Calculated properties

Calculations on a germanium-for-aluminum substitution in wurtzite AlN [P6$_{3}$mc] (q = +1, defect density 1×10²⁰ cm⁻³, without phonon-carrier scattering, orientational average) with HSE06 (partly with r²SCAN force constants) + T-matrix and Boltzmann transport (remark: the same calculation in r2SCAN missed its lab check on dopants that give free carriers) yield a κ$_{L}$ (300 K, defect mass perturbation only) of 186 W m⁻¹ K⁻¹. With HSE06 (partly with r²SCAN force constants) + T-matrix and Boltzmann transport, we obtain for Sr on Al's site in α-Al2O3 [R-3c] (charge -1, Sr relaxed off the site, no free-carrier scattering, averaged over directions) (remark: the same calculation in r2SCAN missed its lab check on dopants that give free carriers; the defect's scattering is probably a little low) a k$_{L}$ (300 K, defect conc. 1e17 cm⁻³) of 37.3 W m⁻¹ K⁻¹, a phonon thermal conductivity at 300 K and a defect density of 1 × 10¹⁸ cm⁻³ of 37.1 W m⁻¹ K⁻¹, a κ$_{ph}$ (T = 300 K, n$_{def}$ = 1 × 10¹⁹ cm⁻³) of 35.2 W m⁻¹ K⁻¹, a lattice thermal conductivity at 300 K for a defect concentration of 1 × 10²⁰ cm⁻³ of 26.5 W m⁻¹ K⁻¹ and a phonon thermal conductivity at 300 K and a defect density of 1 × 10²¹ cm⁻³ of 12.9 W m⁻¹ K⁻¹. With PBEsol (partly with r²SCAN force constants) + T-matrix and Boltzmann transport, we obtain for a carbon-for-indium substitution in zinc-blende InP (1×10²⁰ cm⁻³ neutral defects, each with 1 unpaired electron and carbon relaxed off-center) (remark: the same calculation in r2SCAN missed its lab check; leaves out scattering by the defect's spin or reorientation) a κ$_{L}$ (300 K, defect mass perturbation only) of 28.8 W m⁻¹ K⁻¹ and a lattice thermal conductivity at 300 K with defect scattering from force-constant changes only of 18.8 W m⁻¹ K⁻¹. Calculations on Pt on In's site in ZnInGaO4 [R3m] (ordered model, charge +1, no free-carrier scattering, averaged over directions) with PBEsol (partly with r²SCAN force constants) + T-matrix and Boltzmann transport (remark: the same calculation in r2SCAN missed its lab check on dopants that give free carriers; the defect's scattering is probably a little low; the real, disordered material conducts heat much less well) yield a k$_{L}$ (300 K, defect conc. 1e17 cm⁻³) of 23.2 W m⁻¹ K⁻¹, a phonon thermal conductivity at 300 K and a defect density of 1 × 10¹⁸ cm⁻³ of 23.2 W m⁻¹ K⁻¹, a κ$_{ph}$ (T = 300 K, n$_{def}$ = 1 × 10¹⁹ cm⁻³) of 23.0 W m⁻¹ K⁻¹, a lattice thermal conductivity at 300 K for a defect concentration of 1 × 10²⁰ cm⁻³ of 21.2 W m⁻¹ K⁻¹ and a phonon thermal conductivity at 300 K and a defect density of 1 × 10²¹ cm⁻³ of 14.4 W m⁻¹ K⁻¹. With r²SCAN + T-matrix and Boltzmann transport, we obtain for Bi on Si's site in 4H-SiC [P63mc] (4H polytype, hexagonal (h) Si site, charge +1, no free-carrier scattering, averaged over directions) (remark: this method missed its lab check on dopants that give free carriers; the defect's scattering is probably a little low) a k$_{L}$ (300 K, defect conc. 1e17 cm⁻³) of 421 W m⁻¹ K⁻¹, a phonon thermal conductivity at 300 K and a defect density of 1 × 10¹⁸ cm⁻³ of 384 W m⁻¹ K⁻¹, a κ$_{ph}$ (T = 300 K, n$_{def}$ = 1 × 10¹⁹ cm⁻³) of 287 W m⁻¹ K⁻¹ and a lattice thermal conductivity at 300 K for a defect concentration of 1 × 10²⁰ cm⁻³ of 134 W m⁻¹ K⁻¹. With r²SCAN + T-matrix and Boltzmann transport, we obtain for a vanadium-for-gallium substitution in zinc-blende GaP [F$\bar{4}$3m] (1×10^20 uncharged defects per cm³, each with 2 unpaired electrons) (remark: this method missed its lab check; leaves out scattering by the defect's spin or reorientation) a κ$_{L}$ (300 K, defect mass perturbation only) of 94.6 W m⁻¹ K⁻¹ and a lattice thermal conductivity at 300 K with defect scattering from force-constant changes only of 70.4 W m⁻¹ K⁻¹. Calculations on a phosphorus interstitial in zinc-blende BAs (defect charge -1, concentration 1e20 cm⁻³, carrier-phonon scattering not included) with PBEsol (partly with r²SCAN force constants) + T-matrix and Boltzmann transport (remark: the same calculation in r2SCAN missed its lab check on dopants that give free carriers; from a small supercell, whose images affect the defect strongly) yield a lattice thermal conductivity at 300 K with a boundary scattering length of 20 nm of 16.0 W m⁻¹ K⁻¹, a lattice thermal conductivity at 300 K with a boundary scattering length of 100 nm of 36.2 W m⁻¹ K⁻¹ and a lattice thermal conductivity at 300 K with a boundary scattering length of 1000 nm of 63.9 W m⁻¹ K⁻¹. Calculations on a vacancy on the In sublattice of bixbyite In$_{2}$O$_{3}$ [Ia$\bar{3}$] (-3 charge state on the C2 indium site, excluding phonon scattering by free carriers) with HSE06 (partly with r²SCAN force constants) + T-matrix and Boltzmann transport (remark: the same calculation in r2SCAN missed its lab check on dopants that give free carriers; the defect's scattering is probably a little low; the change in the bonds probably reaches beyond the atoms calculated; rough, as it's largely extrapolated to long waves; a lower structure may have been missed; this charge state may not be the stable one) yield a phonon thermal conductivity at 300 K and a defect density of 1 × 10²¹ cm⁻³ of 5.12 W m⁻¹ K⁻¹. With r²SCAN + T-matrix and Boltzmann transport, we obtain for a cobalt-for-boron substitution in BN [F$\bar{4}$3m] (q = -1, 2S = 3, no scattering by free electrons or holes) (remark: this method missed its lab check on dopants that give free carriers; the defect's scattering is probably a little low; leaves out scattering by the defect's spin or reorientation) a k$_{L}$ (300 K, defect conc. 1e17 cm⁻³) of 811 W m⁻¹ K⁻¹, a phonon thermal conductivity at 300 K and a defect density of 1 × 10¹⁸ cm⁻³ of 784 W m⁻¹ K⁻¹, a κ$_{ph}$ (T = 300 K, n$_{def}$ = 1 × 10¹⁹ cm⁻³) of 654 W m⁻¹ K⁻¹, a lattice thermal conductivity at 300 K for a defect concentration of 1 × 10²⁰ cm⁻³ of 347 W m⁻¹ K⁻¹ and a phonon thermal conductivity at 300 K and a defect density of 1 × 10²¹ cm⁻³ of 112 W m⁻¹ K⁻¹. With r²SCAN + T-matrix and Boltzmann transport, we obtain for a zirconium-for-silicon substitution in zinc-blende GeSi (ordered structure, neutral charge state, off-center Zr, defect concentration 1×10²⁰ cm⁻³) (remark: this method missed its lab check; the real, disordered material conducts heat much less well) a lattice thermal conductivity at 300 K with a boundary scattering length of 20 nm of 6.49 W m⁻¹ K⁻¹, a lattice thermal conductivity at 300 K with a boundary scattering length of 100 nm of 11.6 W m⁻¹ K⁻¹ and a lattice thermal conductivity at 300 K with a boundary scattering length of 1000 nm of 19.1 W m⁻¹ K⁻¹. Calculations on substitutional yttrium in C [Fd$\bar{3}$m] (charge 0, 1 unpaired e⁻, defect conc. 1E20/cm³) with PBEsol (partly with r²SCAN force constants) + T-matrix and Boltzmann transport (remark: the same calculation in r2SCAN missed its lab check; leaves out scattering by the defect's spin or reorientation; from a small supercell, whose images affect the defect strongly; rough, as an atom is too loosely held to be harmonic; rough, as its distortion may be an artifact of one k-point) yield a lattice thermal conductivity at 300 K with a boundary scattering length of 20 nm of 59.4 W m⁻¹ K⁻¹, a lattice thermal conductivity at 300 K with a boundary scattering length of 100 nm of 145 W m⁻¹ K⁻¹ and a lattice thermal conductivity at 300 K with a boundary scattering length of 1000 nm of 243 W m⁻¹ K⁻¹. Calculations on a hydrogen-for-antimony substitution in zinc-blende GaSb (relaxed off-site H, interstitial–vacancy-like configuration, defect charge -2, excluding scattering by free electrons and holes) with PBEsol (partly with r²SCAN force constants) + T-matrix and Boltzmann transport (remark: the same calculation in r2SCAN missed its lab check on dopants that give free carriers; the defect's scattering is probably a little low; rough, as it's largely extrapolated to long waves; from a small supercell, whose images affect the defect strongly; the host's gap nearly or wholly closes in this functional; rough, as an atom is too loosely held to be harmonic) yield a phonon thermal conductivity at 300 K and a defect density of 1 × 10²¹ cm⁻³ of 1.71 W m⁻¹ K⁻¹. With HSE06 (partly with r²SCAN force constants) + T-matrix and Boltzmann transport, we obtain for Zr on In's site in zinc-blende InAs [F-43m] (charge +1, no free-carrier scattering, 1e20 defects/cm³) (remark: the same calculation in r2SCAN missed its lab check on dopants that give free carriers; the defect's scattering is probably a little low) a lattice thermal conductivity at 300 K with defect scattering from force-constant changes only of 17.1 W m⁻¹ K⁻¹. Calculations on Al on B's site in zinc-blende BP [F-43m] (neutral, 1e20 defects/cm³) with HSE06 (partly with r²SCAN force constants) + T-matrix and Boltzmann transport (remark: the same calculation in r2SCAN missed its lab check) yield a κ$_{L}$ (300 K, defect mass perturbation only) of 402 W m⁻¹ K⁻¹ and a lattice thermal conductivity at 300 K with defect scattering from force-constant changes only of 280 W m⁻¹ K⁻¹. With r²SCAN + T-matrix and Boltzmann transport, we obtain for an arsenic-for-antimony substitution in cubic AlSb (neutral, defect concentration 1 × 10²⁰ cm⁻³) (remark: this method missed its lab check) a κ$_{L}$ (300 K, defect mass perturbation only) of 43.2 W m⁻¹ K⁻¹ and a lattice thermal conductivity at 300 K with defect scattering from force-constant changes only of 51.5 W m⁻¹ K⁻¹. Calculations on a zirconium-for-gallium substitution in alpha-Ga$_{2}$O$_{3}$ [R$\bar{3}$c] (+1 charge state, excluding phonon scattering by free carriers, isotropic average) with r²SCAN + T-matrix and Boltzmann transport (remark: this method missed its lab check on dopants that give free carriers; the defect's scattering is probably a little low) yield a k$_{L}$ (300 K, defect conc. 1e17 cm⁻³) of 16.3 W m⁻¹ K⁻¹, a phonon thermal conductivity at 300 K and a defect density of 1 × 10¹⁸ cm⁻³ of 16.3 W m⁻¹ K⁻¹, a κ$_{ph}$ (T = 300 K, n$_{def}$ = 1 × 10¹⁹ cm⁻³) of 16.2 W m⁻¹ K⁻¹, a lattice thermal conductivity at 300 K for a defect concentration of 1 × 10²⁰ cm⁻³ of 15.1 W m⁻¹ K⁻¹ and a phonon thermal conductivity at 300 K and a defect density of 1 × 10²¹ cm⁻³ of 10.9 W m⁻¹ K⁻¹. Calculations on substitutional arsenic in Ge-I (defect charge +1, concentration 1e20 cm⁻³, carrier-phonon scattering not included) with HSE06 (partly with r²SCAN force constants) + T-matrix and Boltzmann transport (remark: the same calculation in r2SCAN missed its lab check on dopants that give free carriers) yield a κ$_{L}$ (300 K, defect mass perturbation only) of 66.5 W m⁻¹ K⁻¹ and a lattice thermal conductivity at 300 K with defect scattering from force-constant changes only of 63.9 W m⁻¹ K⁻¹. With HSE06 (partly with r²SCAN force constants) + T-matrix and Boltzmann transport, we obtain for Al on Hf's site in monoclinic HfO2 [P21/c] (charge +1, no free-carrier scattering, 1e20 defects/cm³, averaged over directions) (remark: the same calculation in r2SCAN missed its lab check on dopants that give free carriers; the host's anharmonic force constants fit less well than usual; rough, as a distortion around the defect is nearly unstable) a κ$_{L}$ (300 K, defect mass perturbation only) of 12.2 W m⁻¹ K⁻¹. With HSE06 (partly with r²SCAN force constants) + T-matrix and Boltzmann transport, we obtain for a chromium-for-gallium substitution in wurtzite GaN (charge state +1, 2 unpaired electrons, free-carrier scattering neglected, defect concentration 1 × 10²⁰ cm⁻³) (remark: the same calculation in r2SCAN missed its lab check on dopants that give free carriers; the defect's scattering is probably a little low; leaves out scattering by the defect's spin or reorientation; the change in the bonds probably reaches beyond the atoms calculated; from a small supercell, whose images affect the defect strongly) a lattice thermal conductivity perpendicular to the c axis at 300 K of 194 W m⁻¹ K⁻¹ and a lattice thermal conductivity along the c axis at 300 K of 185 W m⁻¹ K⁻¹.